With HSE06 with spin–orbit coupling, we obtain for CaPbO3 in Pnma a thermopower S (undoped, a direction, 900 K) of -477 μV K⁻¹, a b-axis Seebeck coefficient αb (undoped, T = 900 K) of -487 μV K⁻¹ and an intrinsic Scc(900 K) of -542 μV K⁻¹.